Computed values

compound & symmetry & case & method & remark & result \\
\hline
GaAlAsSb & Pmm2, orthorhombic & (100) surface plane, t$_{film}$ = 10.5 Å & DFT (r2SCAN) & - & calculated band gap 0.68 eV \\
BaFeP & P4/nmm, tetragonal & (100) surface plane, t$_{film}$ = 13.3 Å & DFT (r2SCAN) & - & surface energy σ 1.02 J m-2 \\
TaMo$_{2}$ & Fd-3m, cubic & - & DFT (r2SCAN) & - & average volume per atom 16.9 A^3/atom \\
NaAg$_{2}$BiBr$_{6}$ & R3, rhombohedral & calcium atom occupying a sodium lattice site, 1 out of 4 & hybrid DFT (HSE06) & - & substitution energy E$_{sub}$ -0.33 eV \\
montebrasite (LiHAlPO5) & - & Pb substituting for Al (Pb_Al) (site 1 of 2), 1-in-4 replacement & DFT (LDA) & - & calculated maximum bandgap in the neighbourhood of the Fermi energy 3.645 eV; calculated highest occupied to lowest unoccupied eigenvalue gap 0.000 eV \\
CoPd & R-3m, rhombohedral & (0001) surface plane, t$_{film}$ = 8.4 Å & MEAM (force field) & - & surface energy σ 1.43 J m-2 \\
half-Heusler TiIrAs & - & - & DFT-PBEsol & - & directional harmonic mean hole mass ⟨1/m$_{h}$*⟩⁻¹ 0.419 m₀; G$_{Hill}$ 66.34 GPa; aggregate Young's modulus Y (VRH) 177.9 GPa; elastic modulus C$_{11}$ 251.5 GPa; elastic modulus C$_{12}$ 154.2 GPa \\
YLuS3 & Cmcm & (110) surface, 10.7 Å film & mBEEF & - & E$_{vac}$ − E$_{VBM}$ 5.74 eV \\
RuLaBa2O6 & P-1, #2 & Co_Ru center, 1-in-4 replacement & BLYP & not the ground state; doubtful: the moment doesn't fit the electron count, so bands are partly filled on this k-mesh & calculated maximum bandgap in the neighbourhood of the Fermi energy 0.241 eV; calculated highest occupied to lowest unoccupied eigenvalue gap 0.000 eV \\
SrLaFeSnO6 & Pc & - & DD-RSH-CAM & not the ground state & calculated maximum bandgap in the neighbourhood of the Fermi energy 5.532 eV; calculated highest occupied to lowest unoccupied eigenvalue gap 5.532 eV; maximum local spin moment 4.391 μ_B \\
ZrCoSi & P21/m & (010) surface, 5.7 Å film & SG4 & - & work function φ 4.12 eV \\
NaAg$_{2}$Cl$_{3}$ & I4/mmm, tetragonal & (100) surface plane, t$_{film}$ = 7.8 Å & r²SCAN+rVV10 & - & E$_{vac}$ − E$_{VBM}$ 5.65 eV \\
Ba$_{2}$Sr$_{2}$Zn & Fmmm, orthorhombic & - & DFT-PBEsol & - & D(E) averaged from about 0.4 eV below to about 0.4 eV above E$_{F}$ 1.179 states/eV per atom \\
W$_{3}$Ag & Immm, orthorhombic & (010) surface plane, t$_{film}$ = 4.4 Å & optB88-vdW & - & work function φ 4.64 eV \\
TiSbTe & Immm, orthorhombic & - & PET-MAD-S 1.6 (machine-learned potential) & - & lowest Γ-point phonon frequency excluding acoustic modes (imaginary reported as negative) 75.47 1/cm \\
Hf3Ru2Ir & P4/mmm & neutral Ru vacancy, 24-atom cell & r²SCAN-L & - & D(E) averaged from about 0.4 eV below to about 0.4 eV above E$_{F}$ 0.456 states/eV per atom \\
PbN3Br & Pnma & (010) surface, 4.2 Å film & WC & doubtful: it includes the strain energy of another functional's geometry & surface energy σ 0.13 J m-2 \\
HgNO$_{3}$I & Pnma, orthorhombic & free-standing 2D crystal, 2L & HSE06+D3 & - & cleavage energy E$_{cl}$ 0.17 J m-2 \\
La$_{2}$NiGaO$_{6}$ & C2/m, monoclinic & neutral missing oxygen atom (site 2 of 2), supercell of 40 atoms & DFT-PBEsol & - & calculated highest occupied to lowest unoccupied eigenvalue gap 0.026 eV \\
CsMgBi & P4/nmm, tetragonal & (100) surface plane, t$_{film}$ = 7.5 Å & hybrid DFT (HSE06) & - & calculated minimum direct band gap 0.989 eV \\
ZrNb$_{3}$V$_{8}$ & P3m1, trigonal & iron atom occupying a vanadium lattice site (site 2 of 4), 1 out of 24 & TASK & - & D(E) averaged from about 0.4 eV below to about 0.4 eV above E$_{F}$ 1.004 states/eV per atom \\
Sr$_{4}$LiAg$_{3}$Te$_{4}$F$_{4}$ & I-42m, tetragonal & - & vdW-DF-cx & doubtful: it includes the strain energy of another functional's geometry & formation energy -2.16 eV atom⁻¹ \\
TaCrAlC & P6$_{3}$mc, hexagonal & (10-10) surface plane, t$_{film}$ = 5.1 Å & DFT-PBEsol & - & surface energy σ 2.89 J m-2 \\
K2MgCl2I2 & I4/mmm & - & RS-DDH & - & calculated maximum bandgap in the neighbourhood of the Fermi energy 6.061 eV; calculated highest occupied to lowest unoccupied eigenvalue gap 6.061 eV \\
Ba$_{2}$Pd$_{6}$SiP & R-3m, rhombohedral & neutral interstitial barium, supercell of 30 atoms & DFT (r2SCAN) & - & maximum change in position of a host atom 1.017 Å \\
Ti$_{5}$RuFe$_{4}$ & P4/mmm, tetragonal & hafnium atom occupying a titanium lattice site (site 1 of 3), 1 out of 20 & DFT (r2SCAN) & - & unit-cell parameter a 2.978 Å; unit-cell parameter c 14.87 Å; average of the 8 shortest interatomic distances from the doping site 2.611 Å; ΔV/V (per-atom volumes) 0.984 % \\
Co$_{2}$Hf$_{3}$Ge$_{4}$ & C2/m, monoclinic & (010) surface plane, t$_{film}$ = 6.0 Å & DFT-PBEsol & - & D(E) averaged from about 0.2 eV below to about 0.2 eV above E$_{F}$ 0.790 states/eV per atom; electron spin polarization in an energy window around E$_{F}$ -17.08 %; maximum local spin moment 0.654 μ_B \\
M-type GdTaO$_{4}$ & - & iridium atom occupying a tantalum lattice site, 1 out of 4 & DFT-PBEsol & - & unit-cell parameter a 6.931 Å; b-axis lattice constant 10.97 Å; unit-cell parameter c 5.051 Å; average of the 4 shortest interatomic distances from the doping site 1.924 Å; ΔV/V (per-atom volumes) -0.143 % \\
epsilon-InSe & - & silver atom occupying a selenium lattice site (site 1 of 2), 1 out of 16 & hybrid DFT (HSE06) & - & calculated highest occupied to lowest unoccupied eigenvalue gap 0.000 eV \\
SnI2O6F2 & - & P substituting for O (site 1 of 3) in a sheet, 1 in 18 & r²SCAN+rVV10 & doubtful & E$_{vac}$ − E$_{VBM}$ 6.67 eV \\
Ta4FeZn & P4/mcc & (101) surface, 3.9 Å film & DFT-PBEsol & - & D(E) averaged from about 0.2 eV below to about 0.2 eV above E$_{F}$ 1.177 states/eV per atom \\
UMoB$_{4}$ & Cmmm, orthorhombic & - & PBEsol+SOC & doubtful & maximum local spin moment 0.184 μ_B \\